{"formula": "gaseous FeF(CO)4", "case": "name: tetracarbonylfluoroiron", "xc": "binary-encounter-Bethe (BEB) theory on G0W0 levels//ωB97X-D3(BJ)", "remark": "not checked against measurements", "electron-impact ionization rate coefficient (Maxwellian electrons, kT = 2 eV) [m³/s]": 3e-16, "electron-impact ionization rate coefficient (Maxwellian electrons, kT = 3 eV) [m³/s]": 2.3e-15, "electron-impact ionization rate coefficient (Maxwellian electrons, kT = 5 eV) [m³/s]": 1.5e-14, "electron-impact ionization rate coefficient (Maxwellian electrons, kT = 10 eV) [m³/s]": 9e-14}
{"formula": "clean Mo(100) + 2.5 F/nm²", "case": "recoil ejection of MoF from the surface, collective kick of the MoF unit (shared ligands in) along the surface normal, outward, 9 Mo–Mo and 1 F–Mo bonds to the surface, Mo at −1.67 Å relative to the highest atom, 0.79 nm² cell, 0 K, one 7.908 eV trajectory", "xc": "r²SCAN molecular dynamics", "kinetic energy of the MoF along the normal (at 15.34 fs) [eV]": 6.54, "kinetic energy of the MoF along the normal (at 31.86 fs) [eV]": 4.86, "kinetic energy of the MoF along the normal (at 50.37 fs) [eV]": 3.62, "kinetic energy of the MoF along the normal (at 73.57 fs) [eV]": 2.57, "kinetic energy of the MoF along the normal (at 96.45 fs) [eV]": 1.91, "kinetic energy of the MoF along the normal (at 128.17 fs) [eV]": 1.26}
{"formula": "cubic InP", "sg": "F4̄3m, cubic", "case": "N_P-v_P, charge +1, atom: N with 4 In at 2.18 to 2.28 Å, part of the defect", "xc": "r²SCAN ΔSCF", "remark": "such values missed their lab check; one k-point can split like atoms by about 0.3 eV", "core-level N 1s binding-energy shift (relative to N on P's site at charge 0) [eV]": 0.36, "initial-state part of the N 1s shift (relative to N on P's site at charge 0) [eV]": 0.38, "final-state (screening) part of the N 1s shift (relative to N on P's site at charge 0) [eV]": -0.02}
{"formula": "pristine (001) facet of m-HfO₂", "case": "F atom (in F4Mo; bonded to Mo, and to 2 Hf of the surface) of reacted MoF6 (split into F4Mo (on Hf and O) and 2 × F (on Hf)), adsorbed at an areal density of 0.95/nm²", "xc": "r²SCAN+rVV10", "remark": "the surface is metastable, as it has a lower form; other products may be lower", "bond length F-Mo [Å]": 2.17, "shortest bond length F-Hf (to the surface) [Å]": 2.24, "longest bond length F-Hf (to the surface) [Å]": 2.39, "height above the adsorbate-free surface's top heavy atom [Å]": -0.5}
{"formula": "a rearranged form of α-cristobalite SiO2(101) with NH2, after adsorbing 0.6 HCl per nm²", "case": "1.63 nm² cell", "xc": "r²SCAN+rVV10", "remark": "the surface is metastable, as it has a lower form", "shift of the vacuum level from the unmodified surface (against the potential deep in the slab) [eV]": 1.00}
{"formula": "polar orthorhombic Hf₀.₅Zr₀.₅O₂ (space group 29) with cation-site Sr at 3.12% and compensating O vacancies on 1.56% of the O sublattice", "case": "(111) film, 0% biaxial strain, Zr₁₆Hf₁₅SrO₆₃ SQS cell, homogeneous polarization switching via Pbcm with O crossing the cation planes", "xc": "r²SCAN+rVV10", "remark": "not checked against measurements", "switching barrier [meV per formula unit]": 147.3, "energy of the reversed state relative to the start, with the dopants left in place [meV per formula unit]": 0.7, "spontaneous polarization (half the charge switched along c) [μC/cm²]": 65.2, "spontaneous polarization (normal to the film) [μC/cm²]": 37.9}
{"formula": "orthorhombic Al₆Re", "sg": "Cmcm, orthorhombic", "case": "Oᵢ-v_Al, vacancy on the 8f Al site, in a hole beside the vacant site", "xc": "r²SCAN + defect scattering theory", "remark": "not checked against measurements; only the initial slope, as a whole at.% may add far less", "residual resistivity in the dilute limit (averaged over directions) [μΩ cm per at.%]": 75.8, "residual resistivity in the dilute limit (along a) [μΩ cm per at.%]": 114, "residual resistivity in the dilute limit (along b) [μΩ cm per at.%]": 57.5, "residual resistivity in the dilute limit (along c) [μΩ cm per at.%]": 55.9}
{"formula": "otherwise hydrogen-covered silicon (110) face", "case": "band of the bend of SiH bonded to Ge and two Si (mixed with the bend of SiH bonded to three Si; 2 modes per cell) beside the reacting site before the step SiH2Cl2(g) → SiH2Cl* + Cl* (at two bonded surface atoms (bare Si and bare Ge)), A_cell = 1.3 nm²", "xc": "r²SCAN+rVV10", "harmonic wavenumber (intensity-weighted mean) [cm-1]": 615, "harmonic wavenumber with D in place of H [cm-1]": 455}
{"formula": "(2×1) Ge(100) with one fluorine atom chemisorbed on each atom of the surface dimers", "case": "etch step (*Ge)GeF3 + H2O(g) → *GeH + GeF3(OH)(g) (H2O breaking the last Ge-Ge back bond; once the site has reacted with 2 F2), 1.28 nm² slab model", "xc": "r²SCAN+rVV10", "remark": "not checked against measurements; may include the relief of strain in an etched pit; other bonds change too", "reaction energy (from the separated reactants to the separated products) [eV]": 0.61, "reaction energy (from the separated reactants to the adsorbed products, before desorption) [eV]": -0.14, "desorption energy of the gaseous product [eV]": 0.75}
{"formula": "amorphous In-Ga-Zn oxide (In:Ga:Zn = 2:1:3)", "case": "In atom (with a share of the trapped electrons; neighbours O at 2.23, 2.25, 2.32 and 2.40 Å; nearest metal Zn at 2.98 Å; 1.75 Å from the defect) at an O vacancy holding one H (charge -1; as H on metal; the missing O was bonded to 2 In and 2 Zn; nearest metals Zn at 1.5 Å, In at 1.7 Å, Zn at 2.1 Å, In at 2.5 Å and In at 3.5 Å)", "xc": "r²SCAN ΔSCF", "remark": "not checked against measurements; a learned potential made the glass; it may ionize in a larger cell; metals trap two of the electrons, and in HSE06 such forms are almost never as stable as charge +1; without the cell's charged background, about 0.2 eV higher per unit of positive charge", "core-level In 3d binding-energy shift (relative to its element's mean in the defect-free film) [eV]": -0.52}
{"formula": "zinc-blende GaAs", "sg": "F-43m", "case": "B on Ga's site next to O on As's site, charge +1, Cs symmetry, local vibrational mode: the 2nd highest of 4", "xc": "r2SCAN meta-GGA", "remark": "the structure may be metastable in r2SCAN", "share of the mode's kinetic energy (on the defect's B)": 0.89, "share of the mode's kinetic energy (on the defect's O)": 0.06, "share of the mode's kinetic energy (on an As 2.15 Å from the defect's B)": 0.02, "angle of the motion from a ⟨110⟩ direction (for the defect's B) [degrees]": 0}
{"formula": "sapphire (Al₂O₃)", "case": "La_Al-Oᵢ, in the q = -2 charge state", "xc": "r2SCAN meta-GGA", "remark": "such values missed their lab check, which had only other elements", "initial-state Al 2p binding-energy shift from the perfect crystal (one atom 4.0 Å from the defect's centre) [eV]": -0.95, "initial-state Al 2p binding-energy shift from the perfect crystal (one atom 4.5 Å from the defect's centre) [eV]": -0.71}
{"formula": "cubic Cu", "sg": "Fm3̄m, cubic", "case": "lanthanum diffusion by exchange with a vacancy, on the Cu sublattice, in a pair with one Cu vacancy", "xc": "PBEsol on r²SCAN geometries", "remark": "the same calculation in r2SCAN missed its lab check on differences between solutes", "activation energy of diffusion with equilibrium vacancies [eV]": 1.22, "activation energy of diffusion at a fixed vacancy concentration [eV]": -0.03}
{"formula": "formation of acac* and O* from CH₃C(O)₂CHC(CH₃)O* on the (111) surface of Pt", "case": "acac: acetylacetonate", "xc": "harmonic transition-state theory on optB88-vdW//rev-vdW-DF2", "remark": "the same calculation in rev-vdW-DF2 missed its lab check on barriers", "log10 of the forward rate constant in s⁻¹ (200 °C)": 6.4, "log10 of the forward rate constant in s⁻¹ (300 °C)": 7.6, "log10 of the forward rate constant in s⁻¹ (400 °C)": 8.5, "log10 of the backward rate constant in s⁻¹ (300 °C, per site at unit coverages)": 5.2}
{"formula": "tetragonal Al₃Ru₂", "sg": "I4/mmm, tetragonal", "case": "free-standing (101) nanofilm (thickness 1.26 nm), [11̄1̄] transport at 300 K, 21-atomic-layer slab with two Al-terminated surfaces, each cleaved 0.58 Å above the underlying Al layer", "xc": "PBEsol + non-self-consistent spin-orbit coupling on rescaled r²SCAN geometries", "remark": "not checked against measurements", "ballistic conductance per width (Fermi level shifted by -0.2 eV) [G₀/nm]": 4.74, "ballistic conductance per width (Fermi level shifted by -0.1 eV) [G₀/nm]": 5.62, "ballistic conductance per width (Fermi level shifted by +0.1 eV) [G₀/nm]": 4.46, "ballistic conductance per width (Fermi level shifted by +0.2 eV) [G₀/nm]": 3.58}
{"formula": "amorphous In-Ga-Zn oxide (In:Ga:Zn = 3:1:1)", "case": "O atom (bonded to 3 In and 1 Zn; 3.59 Å from the defect) at an O vacancy with one H 2.9 Å away (charge -1; as H on metal; the missing O was bonded to 2 In, 1 Ga and 1 Zn; the metals nearest to the vacant site are In at 1.4 Å, Ga at 1.7 Å, In at 2.5 Å, Zn at 2.5 Å and In at 3.6 Å)", "xc": "HSE06 on r²SCAN geometries", "remark": "such values missed their lab check; a learned potential made the glass; metals trap two of the electrons, and in HSE06 such forms are almost never as stable as charge +1; the sign means little, as η is near 1", "quadrupole coupling C_Q of ¹⁷O [MHz]": -2.76}
{"formula": "a-InGaO (In:Ga = 2:1)", "case": "Ga atom (neighbours O at 1.87, 1.88, 1.89 and 1.89 Å; nearest metal In at 2.90 Å; 2.15 Å from the defect) at an O vacancy (charge +2; the missing O was bonded to 1 In and 2 Ga; nearest metals Ga at 2.1 Å, Ga at 2.2 Å, In at 2.3 Å, Ga at 3.2 Å and In at 3.5 Å)", "xc": "HSE06 on r²SCAN geometries", "remark": "such values missed their lab check; a learned potential made the glass", "quadrupole coupling C_Q of ⁷¹Ga [MHz]": 30.1, "field-gradient asymmetry η": 0.42}
{"formula": "third intermediate in the aqueous cleavage of the Si-N bond of Si(NHSiH3)(NH2)2-NH2 (a cluster model of silicon nitride) by HF with HCl", "case": "3 further explicit waters, etchant at 1 mol/L, its parts already together, associative path; at this point: adduct", "xc": "ωB97M-V/SMD//B3LYP-D4", "Si-N Wiberg bond order (bond to the leaving group)": 0.86, "intrinsic atomic orbital charge on the central Si [e]": 1.74, "intrinsic atomic orbital charge on the leaving N [e]": -1.03, "Si-O Wiberg bond order (new bond)": 0.69}
{"formula": "Cd-S bond breaking by OH⁻(aq) in CdS modeled as a Cd(OH)(H₂O)₂-SH cluster", "case": "3 additional explicit water molecules, 1 M etchant, hydrolysis", "xc": "LC-ωPBE-D3(BJ)/SMD//B3LYP-D4", "remark": "this method missed its lab check; includes the metal's uptake of water; the metal may hold too few waters", "Gibbs energy of the reactant complex relative to the separated reactants (25 °C) [kJ/mol]": -9.4, "Gibbs energy of the transition state relative to the separated reactants (Cd-O forms and Cd-S breaks, 25 °C) [kJ/mol]": 50.4, "Gibbs energy of the product complex relative to the separated reactants (25 °C) [kJ/mol]": 43.4}
{"formula": "the reaction Rh(EtCp)* + O* → Rh* + cyclo[C(CH2CH3)CH(O)CHCHCH]* on Rh(100)", "xc": "harmonic transition-state theory on rev-vdW-DF2", "remark": "this method missed its lab check on barriers; the saddle is only one stage's, and another may be higher; DFT didn't follow the whole path", "log10 of the forward rate constant in s⁻¹ (200 °C, per site at unit coverages)": -6.7, "log10 of the forward rate constant in s⁻¹ (300 °C, per site at unit coverages)": -3.4, "log10 of the forward rate constant in s⁻¹ (400 °C, per site at unit coverages)": -1.1, "log10 of the backward rate constant in s⁻¹ (300 °C, per site at unit coverages)": 2.3}
{"formula": "cubic AlIr", "sg": "Pm3̄m, cubic", "case": "silver diffusion by exchange with a vacancy, on the Al sublattice, in a pair with one Al vacancy", "xc": "RPBE on r²SCAN geometries", "remark": "not checked against measurements; may not be converged with the cell's size", "solute-vacancy binding energy (positive if they attract) [eV]": -0.23}
{"formula": "h-BN", "sg": "P63/mmc", "case": "Be on B's site next to a vacancy of B, at the measured lattice, charge -1, spin 1/2, about C1 symmetry, nucleus: B with 3 N at 1.39 to 1.45 Å, 1.39 Å from the atom with the most spin", "xc": "HSE06 hybrid DFT", "remark": "in a test radical the isotropic part was over 25% off the all-electron value", "principal ¹¹B hyperfine value (smallest in size) [MHz]": 0.50, "principal ¹¹B hyperfine value (middle in size) [MHz]": -17.8, "principal ¹¹B hyperfine value (largest in size) [MHz]": -22.2, "core-polarization part of the isotropic ¹¹B hyperfine coupling [MHz]": 1.19}
{"formula": "amorphous SiO₂ film on amorphous InGaZnO₄", "case": "In atom (bonded to 5 O at 2.09 to 2.17 Å and 1 F at 2.21 Å; bonded to the added F; 4.4 Å into the amorphous InGaZnO4 from the interface) at an O vacancy with added H and F (charge +2; 2.9 Å into the amorphous InGaZnO4 from the interface) in a stack", "xc": "r²SCAN ΔSCF on HSE06 geometries", "remark": "atoms' shifts narrowly missed their lab check; one small model of the interface; includes a wider rearrangement of the stack", "core-level In 3d binding-energy shift (relative to the same atom without the defect) [eV]": 0.55}
{"formula": "amorphous In-Ga oxide (In:Ga = 1:5)", "case": "O atom (bonded to 1 In and 2 Ga; 3.22 Å from the defect) at an O vacancy holding one H (charge +1; as H on metal; the missing O was bonded to 1 In and 2 Ga; nearest metals Ga at 1.6 Å, Ga at 2.0 Å, In at 2.5 Å, Ga at 3.3 Å and Ga at 3.6 Å)", "xc": "HSE06 on r²SCAN geometries", "remark": "such values missed their lab check; a learned potential made the glass", "quadrupole coupling C_Q of ¹⁷O [MHz]": 5.23}
{"formula": "rutile O₂Ti", "case": "point defect Os_Ti, μ_tot(q = -1) = 1 μB, μ_tot(q = -2) = 0 μB", "xc": "DD-r²SCAN", "remark": "the spin is unsure; depends on the cell's size; such barriers missed their lab check, and real ones can be far lower", "classical capture barrier from the configuration-coordinate curves (electron capture at charge -1) [eV]": 0.00, "Marcus capture barrier (electron capture at charge -1) [eV]": 0.00}
{"formula": "HF-mediated cleavage, with HCl, of the Si–O bond in the SiO_xN_y cluster Si(NH₂)₂(OH)–OSiH₃ in aqueous solution", "case": "1 M pre-complexed etchant, +3 explicit H2O, associative route", "xc": "ωB97M-V/C-PCM//B3LYP-D4", "remark": "this method missed its lab check", "Gibbs energy of the fourth transition state relative to the separated reactants (Si-O forms, 25 °C) [kJ/mol]": -92.0, "Gibbs energy of the fourth intermediate relative to the separated reactants (adduct, 25 °C) [kJ/mol]": -112.2, "Gibbs energy of the fifth intermediate relative to the separated reactants (adduct, 25 °C) [kJ/mol]": -95.1, "Gibbs energy of the sixth intermediate relative to the separated reactants (adduct, 25 °C) [kJ/mol]": -85.7, "Gibbs energy of the seventh transition state relative to the separated reactants (Si-O breaks, 25 °C) [kJ/mol]": -80.6, "Gibbs energy of the product complex relative to the separated reactants (25 °C) [kJ/mol]": -110.7}
{"formula": "pre-reaction complex of the gas-phase oxidative addition Rh(Me-amd)(CO)₂ + HI → RhH(Me-amd)I(CO)₂", "case": "singlet; Me-amd: N,N'-dimethylacetamidinate", "xc": "r²SCAN-D4//ωB97X-D3(BJ)", "remark": "not checked against measurements", "enthalpy at 298 K relative to the separated reactants [kJ/mol]": -51.5}
{"formula": "amorphous phase of InGaZnO₄ (270 K/ps quench)", "case": "O atom (bonded to 2 In and 2 Ga; 2.87 Å from the defect) at an O vacancy with one H 4.0 Å away (charge +1; as H on metal; the missing O was bonded to 1 In and 2 Zn; the metals nearest to the vacant site are Zn at 1.8 Å, In at 2.2 Å, Zn at 2.3 Å, In at 2.8 Å and Ga at 3.1 Å)", "xc": "r2SCAN meta-GGA", "remark": "not checked against measurements; a learned potential made the glass; includes a lasting rearrangement of the glass; without the cell's charged background, about 0.2 eV higher per unit of positive charge; with the core hole its sign may differ", "initial-state O 1s binding-energy shift (relative to its element's mean in the defect-free film) [eV]": 0.03, "initial-state O 1s binding-energy shift (relative to the same atom without the defect) [eV]": 0.10}
{"formula": "m-ZrO₂ (1̄11) slab in vacuum (P21/c, 6 cation layers)", "case": "with 2 H2O taken up on each face, doped with 2 N for O and 1 O vacancy per 44 Å² cell, dopants in the outermost cation layer", "xc": "PBEsol on r²SCAN+rVV10 geometries", "remark": "not checked against measurements; sensitive to the arrangement of H", "change on doping in the vacuum-level step (face near the dopants minus far face) [eV]": -0.82}
{"formula": "substitutional defect Ga_Mo in an unsupported 2H-MoTe₂ sheet one monolayer thick", "xc": "HSE06 hybrid DFT", "remark": "the spin is unsure; such sites, shapes and spins missed their lab check", "net spin moment (charge 0) [μB]": 3}
{"formula": "the reaction cyclo[C(CH3)(SiI3)CHCHCHCH]* → (MeCp)* + SiI3* on Si-terminated ZrSi2(021) (axes c < a < b)", "xc": "rev-vdW-DF2", "C-Si distance in the transition state (breaking bond) [Å]": 2.87, "magnitude of the transition state's imaginary frequency (rigid slab) [cm-1]": 71, "net Bader charge on the adsorbate in the transition state [e]": -1.18, "zero-point correction to the forward barrier [eV]": -0.07}
{"formula": "cubic ordered Ga₀.₇₅Al₀.₂₅P", "sg": "P4̄3m, cubic", "case": "point defect Bi_Ga, ordered phase of the alloy", "xc": "DD-RSH-CAM", "distance from the Bi atom to its nearest neighbour, P (charge +2) [Å]": 2.55, "displacement of the Bi atom from the lattice site (charge +2) [Å]": 0.00, "distance from the Bi atom to its nearest neighbour, P (charge +1) [Å]": 2.62, "displacement of the Bi atom from the lattice site (charge +1) [Å]": 0.01, "distance from the Bi atom to its nearest neighbour, P (charge 0) [Å]": 2.69, "displacement of the Bi atom from the lattice site (charge 0) [Å]": 0.01}